crystal	symmetry	case	measured	method	remark	result
SrHSBr	P6$_{3}$mc	-	-	DFT (PBEsol)	doubtful: it relaxed to a cell whose proportions differ from the given one's by over 8%	lowest optical phonon at the zone centre (negative if imaginary) 29.22 cm⁻¹
frankdicksonite (BaF$_{2}$)	-	C2/m symmetry prior to optimization	thermal conductivity 0.109 W/(cm K) (single crystal, 305 K)	DFT (r2SCAN)	-	lowest optical phonon at the zone centre (negative if imaginary) 185.0 cm⁻¹; mean lattice thermal conductivity at 300 K 7.795 W/(m K); mean lattice thermal conductivity at 300 K with a single isotope of each element 7.816 W/(m K)